DFT results

a (111) superlattice of perovskite SrTiO3 and BaTiO3 (2 and 2 cation planes in turn, stress-free) was studied in GGA-PBEsol (remark: not checked against measurements), where its ΔEf w.r.t. 0.5 SrTiO3 + 0.5 BaTiO3 (both perovskite) equals 22.1 meV per formula unit. Within harmonic transition-state theory on rev-vdW-DF2, the reaction Mo(acac)* + O* → Mo* + CH3C(O)2CHC(CH3)O* on Mo(321) (acac: acetylacetonate) (remark: this method missed its lab check on barriers; the barrier may be too low, as DFT didn't follow the whole path) is found to have a common logarithm of the rate constant of the forward reaction in s⁻¹ per site, at 200 °C and unit coverages of -16.7, a common logarithm of the rate constant of the forward reaction in s⁻¹ per site, at 300 °C and unit coverages of -11.5, a common logarithm of the rate constant of the forward reaction in s⁻¹ per site, at 400 °C and unit coverages of -7.9 and a log10 of the reverse rate constant in s⁻¹ at 300 °C, per site at unit coverages of 0.6. The reaction Si-Si + H2O → Si-OH + H-Si of one molecule with one Si-Si bond in a-SiOₓ (x = 1.5, Si44O66 model) (at one representative 2.31 Å bond, attacked Si coordinated to 1 O and 3 Si, leaving Si coordinated to 3 O and 1 Si at 105°, 111° and 116° to that bond) was studied in PBE0-D3(BJ) on r2SCAN+rVV10 geometries (remark: not checked against measurements; the glass is a bond-switching model), where its initial-state energy (molecule next to the bond) referenced to the free gas and the bare glass equals -0.55 eV. An O atom (neighbours In at 2.06 Å (which has 6 O), In at 2.06 Å (6 O), In at 2.10 Å (6 O)) in glassy In2O3 (melt-quench model no. 3, without defects) was studied in HSE06 ΔSCF on r2SCAN geometries (remark: not checked against measurements; a learned potential made the glass), where its O 1s chemical shift in binding energy, referenced to the average of all O sites in the defect-free film equals -0.54 eV. A C atom (bonded to 3 H and N; C-N 1.44 Å; one of 8 alike) of gaseous tris(dimethylamido)aluminium dimer ([Al(NMe2)3]2) (isolated molecule) was studied in r2SCAN ΔSCF on r2SCAN+rVV10 geometries (remark: its lab check passed, but lacked some of these elements), where its C 1s binding energy (referenced to the vacuum level, calibrated to one measured line) equals 290.79 eV, its C 1s core-level shift with respect to C bound to 4 H atoms in gaseous CH4 equals -0.05 eV, its C 1s initial-state shift vs. C bound to 4 H in CH4(g) equals 0.82 eV and its final-state term of ΔBE(C 1s) vs. gas-phase CH4 (reference C bonded to 4 H) equals -0.87 eV. Within B2GP-PLYP-D3(BJ)//ωB97X-D3(BJ), the gas-phase dissociative electron attachment e⁻ + IrMeF3 → IrF3 + CH3⁻ (remark: not checked against measurements; a ground state's spin is unsure) is found to have a minimum energy thermochemically required for the reaction at 0 K of 2.18 eV. An In atom (bonded to 5 O at 2.08 to 2.18 Å; 2.6 Å from the defect's centre; 4.5 Å into the amorphous InGaZnO4 from the interface) at an O vacancy (charge 0; 5.2 Å into the amorphous InGaZnO4 from the interface) in a stack of a-HfO2/a-InGaZnO4 stack was studied in PBEsol ΔSCF on HSE06 geometries (remark: atoms' shifts narrowly missed their lab check; one small model of the interface), where its In 3d core-level shift (CLS) referenced to the same atom in the defect-free cell equals 0.23 eV, its initial-state In 3d binding energy shift relative to the same atom in the defect-free structure equals 0.31 eV and its In 3d chemical shift due to final-state effects, relative to the same atom in the defect-free system equals -0.08 eV. loss of F⁺ from gas-phase SiF2(OSiH3)⁺ leaving neutral SiF(OSiH3) was studied in ωB97M-V//ωB97X-D3(BJ) (remark: not checked against measurements), where its energy change on dissociation at 0 K equals 14.03 eV. OH adsorbed on amorphous SiO2 with 4.1 OH per nm² (molecular adsorbate, areal density 0.69 nm⁻²) was studied in r2SCAN+rVV10 (remark: distant slab atoms move, so it may depend on the cell's size; one small patch, and a learned potential made the glass; the surface is metastable, as it has a lower form; a bond of the surface opens), where its net atoms-in-molecules (Bader) charge on the adsorbate equals -0.84 e, its vacuum-level change caused by the adsorbate equals -0.08 eV and its modulus of the adsorbate's Hirshfeld-projected spin magnetic moment equals 0.00 μB. Within HSE06-D3//r2SCAN+rVV10, XeF2 on clean α-Al2O3(0001) (coverage 0.73 per nm², reacted: split into Xe (on Al) and 2 × F (on Al), 2 Xe-F bonds opened) (remark: not checked against measurements; other products may be lower) is found to have an adsorption energy of the reacted state relative to the gas-phase molecule (negative if exothermic) of -3.32 eV. a shorted capacitor of tetragonal (P4mm) PbTiO3 (001) between Ir(001) electrodes (17 cation planes thick, ending in TiO2, fcc Ir strained to fit the film, abrupt single-domain model) was studied in RPBE on r2SCAN+rVV10 geometries (remark: not checked against measurements; carriers spilled into the film in r2SCAN+rVV10, so barriers and fields reflect a pinned band edge, not the interface), where its normal component of the electric field within the film (negative if directed against the polarisation) equals -2.3 MV/cm. a free-standing (011) slab of polar orthorhombic (Pca21) ZrO2 with 8 cation layers (polar c direction, ε∥ = +3% (biaxial), both faces bare, their signs taken from the polarization as cut) was studied in r2SCAN+rVV10 (remark: not checked against measurements; the film left that phase as it relaxed, and what it became depends on the search), where its average bond length in cation layer 7 from the positive polar surface equals 2.145 angstrom and its average bond length in cation layer 8 from the positive polar surface equals 2.124 angstrom. Within HSE06 on r2SCAN geometries, an O atom (bonded to 3 In and 1 Zn; to 3 In without the defect; 3.03 Å from the defect) at an O vacancy holding one H (charge -1; as H on metal; the missing O was bonded to 1 In, 1 Ga and 2 Zn; nearest metals Zn at 1.6 Å, In at 2.0 Å, In at 2.2 Å, Zn at 2.3 Å and Ga at 3.0 Å) in amorphous In-Ga-Zn oxide (In:Ga:Zn = 4:2:3) (remark: such values missed their lab check; a learned potential made the glass; it may ionize in a larger cell; metals trap two of the electrons, and in HSE06 such forms are almost never as stable as charge +1) is found to have a ¹⁷O QCC (C_Q) of 3.87 MHz. Within HSE06 on r2SCAN+rVV10 geometries, α-PbO2-type TiO2 with 4 Al for Ti and 2 O vacancies in 12 formula units (quasi-random site occupation (one cell), zero-stress geometry) (remark: the same calculation in r2SCAN+rVV10 missed its lab check; the α-PbO2-type cell is partly reconstructed; these methods wrongly put other TiO2 phases below rutile; the α-PbO2-type cell's phonons weren't tested) is found to have an energy relative to rutile of -54.2 meV per formula unit. a shorted capacitor of tetragonal (P4mm) PbTiO3 (001) between VN(001) electrodes (17 cation planes thick, ending in TiO2, rock-salt VN strained to fit the film, abrupt single-domain model) was studied in LDA on r2SCAN+rVV10 geometries (remark: not checked against measurements; the electrode is strained by up to 5.3%; sensitive to the k-mesh; carriers spilled into the film in r2SCAN+rVV10, so barriers and fields reflect a pinned band edge, not the interface), where its normal component of the electric field within the film (negative if directed against the polarisation) equals -1.5 MV/cm. Within r2SCAN on r2SCAN+rVV10 geometries, a C atom (in a molecule with no bond to the surface; bonded to 3 H and Si; one of 3 alike) of intact adsorbed SiMe3(NMe2) on a-InGaZnO4 with OH coverage of 6.9 nm⁻² (adsorbed at an areal density of 0.86/nm²) (remark: one small patch, and a learned potential made the glass; the surface is metastable, as it has a lower form) is found to have a Bader effective charge of carbon in the ground state of -0.80 e, a q_Bader(C) with the core hole (hole charge included) of -1.43 e, a number of electrons gained by the adsorbate on core-hole formation from Bader analysis, which overestimates the charge transfer of 0.08 and a full span of initial-state C 1s XPS shifts within the set of like atoms (highest − lowest) of 0.30 eV. an isolated system of one neutral sulfur atom and one neutral indium atom (lowest potential curve found, separated-atom asymptote set to zero) was studied in scalar-relativistic MP2 (remark: not checked against measurements), where its interaction energy ΔE_int at 1.3 Å equals 31.98 eV, its interaction energy ΔE_int at 1.4 Å equals 20.07 eV, its interaction energy ΔE_int at 1.5 Å equals 11.86 eV, its interaction energy ΔE_int at 1.6 Å equals 6.227 eV, its interaction energy ΔE_int at 1.8 Å equals -0.038 eV and its interaction energy ΔE_int at 2 Å equals -2.512 eV. calcium rhodium germanide (CaRh2Ge2) [I4/mmm] (after r2SCAN structural relaxation) was studied in GGA-PBEsol, where its ρλ along the a axis at constant λ equals 21.1 ×10⁻¹⁶ Ω m², its (ρ₀λ)_c, constant mean free path equals 13.9 ×10⁻¹⁶ Ω m² and its ρ0λ from the directionally averaged conductivity in the constant-mean-free-path approximation equals 18.0 ×10⁻¹⁶ Ω m². the polar Pca2₁ phase of HfO2 with 6.25 cat.% Al and compensating vacancies on 1.56% of O sites ((111)-oriented film, ε = -2% (biaxial), one Hf30Al2O63 special quasirandom structure, monodomain, x1 along the long cell axis, x3 along P referenced to fluorite) was studied in GGA-PBEsol (remark: not checked against measurements; the polar phase is strongly distorted), where its piezoelectric strain coefficient d33,f of a clamped thin film, normal to the film plane equals -3.16 pm/V. Within r2SCAN+rVV10, the reaction Ru(EtCp)(dmpd) → C14H19Ru* + H* (by C-H scission; Ru(EtCp)(dmpd) = (2,4-dimethylpentadienyl)(ethylcyclopentadienyl)ruthenium) at a full inhibitor layer of aniline (bound by aniline → C6H6N* + ½ H2; 1.9 per nm²), less one molecule per cell, on bare (0001) face of ruthenium (surface cell area 1.57 nm²) is found to have a r‡(C–H) for the reacting atoms of 1.49 angstrom, a r‡(H–Ru) for the reacting atoms of 1.66 angstrom and a r‡(C–Ru) for the reacting atoms of 2.07 angstrom. Within GGA-PBEsol, the band of the Ge-H stretch of GeH bonded to three Ge (4 modes per cell) at the reacting site before the step Ge-H* + Hf(NMe2)4 → Ge-Hf(NMe2)3* + HNMe2 on Ge(100)-(2×1) with the dangling bond of each dimer atom saturated by H (1.3 nm² surface cell) is found to have an intensity-weighted ⟨ν̃_harm⟩ of 1997 cm-1. the reaction Ir(acac)3* → Ir(CH3C(O)CC(CH3)O)(acac)2* + H* on Ir(111) precovered with 23.6 B per nm² (1.61 nm² cell, acac: acetylacetonate) was studied in RPBE//rev-vdW-DF2 (remark: the surface itself rearranges; the layer rearranges into a higher form than its reference, and a lower one may exist; the search may have missed a lower arrangement of the layer), where its reverse barrier height, Eb,rev, from products at infinite separation on the surface equals 2.53 eV. Within a collision-limit estimate on ωB97M-V//PBE0-D3(BJ), the gas-phase reaction GaCl(NH2)2 → GaCl(NH2) + NH2 (remark: not checked against measurements) is found to have a common logarithm of an upper bound on the high-pressure-limit rate constant in s⁻¹ at 200 °C of -22.2, a common logarithm of an upper bound on the high-pressure-limit rate constant in s⁻¹ at 300 °C of -15.1 and a common logarithm of an upper bound on the high-pressure-limit rate constant in s⁻¹ at 400 °C of -10.2. the elementary step (CH3)3CN* + * → CH3C(CH2)(CH3)N* + H* on Mo3Si(110) with Si termination was studied in RPBE//rev-vdW-DF2, where its activation energy from the adsorbed reactant equals 1.47 eV. Within DFT-LDA, a bilayer of PtSSe (S-Pt-Se from the bottom) on H-MoTe2 in AbA CbA stacking (bottom-up stacking notation, uppercase anions, strained into a commensurate 1×1 cell) (remark: not checked against measurements) is found to have an E_VBM − E_vac (top side) of -4.742 eV and a CBM energy referenced to the top-surface vacuum level of -4.349 eV. gaseous OsF (name: osmium monofluoride) was studied in ωB97M-V//ωB97X-D3(BJ) (remark: not checked against measurements; includes a large, rough spin-orbit shift), where its VIE equals 8.93 eV, its ionization energy (adiabatic) equals 8.92 eV, its vertical EA equals 1.34 eV and its adiabatic electron affinity Eea equals 1.60 eV. Within HSE, a Ga vacancy near the interface of Al2O3 on GaN(0001) (4.2 Å into the GaN from interface 2, the N face, (000-1), of GaN against Al2O3, at a site bonded to 4 N) (remark: one site in one model; this method missed its lab check) is found to have a -1/-2 trap level above the valence band edge of amorphous Al2O3 of 3.28 eV, a (-1/-2) charge transition level below the CBM of amorphous Al2O3 of 2.16 eV, a thermodynamic charge-state transition energy (-2/-3) from the valence band top of GaN of 2.19 eV, a depth of the (-2/-3) level below the GaN conduction band minimum of 1.02 eV, a -2/-3 trap level above the valence band edge of amorphous Al2O3 of 3.67 eV and a (-2/-3) charge transition level below the CBM of amorphous Al2O3 of 1.77 eV. Within r2SCAN+rVV10, Ga-doped wurtzite Al0.75Sc0.25N with Ga on 16.7% of cation sites (film orientation (0001), +3% biaxial strain, Al28Sc12Ga8N48 simulation cell, one quasi-random structure) (remark: not checked against measurements) is found to have a lattice constant a of 3.324 angstrom and a unit-cell parameter c of 4.892 angstrom. Within ωB97X-D3(BJ), gaseous WCl3(NH2) (name: amidotrichlorotungsten) is found to have a θ_max(Cl–W–N) of 115 deg. interfacial Cl at coincident Mo(110)/w-AlN(000-1) (N-terminated) (solute coverage 1 atom per 0.84 nm², 6:5 coincidence cell, 19.5° rotation, AlN strained 1.4% and -0.6%) was studied in GGA-PBEsol (remark: not checked against measurements; an idealized interface, with no sites tried inside the AlN), where its minimum segregation energy over all sites, relative to a substitutional site in bulk Mo (negative if bound) equals -2.47 eV. tetragonal (P42/nmc) HfO2:La with La at a cation-site fraction of 6.25% and compensating V_O at an O-site fraction of 1.56% (Hf30La2O63 SQS supercell, one configuration, matched to the polar phase's (111) plane at -2% biaxial strain, own lowest-energy orientation) was studied in r2SCAN+rVV10 (remark: the tetragonal cell is distorted, and is tetragonal only on average), where its density equals 10.344 g/cm3 and its effective polar-mode frequency equals 238 cm-1. Within ωB97X-D3(BJ), the reactant-side complex (gas-phase protolysis, BCl3 + NH3 → BCl2NH2 + HCl) (in the singlet electronic state) is found to have a S − ΣS(free reactants) at 298 K, 1 bar of -152.0 J/(mol K) and a net charge of the first reactant fragment from Hirshfeld population analysis of -0.43 e.